{"compound": "AlSiTe", "space_group": "R-3m", "system": "(0001) surface plane", "method": "r2SCAN+rVV10", "surface energy σ [J/m^2]": 0.12}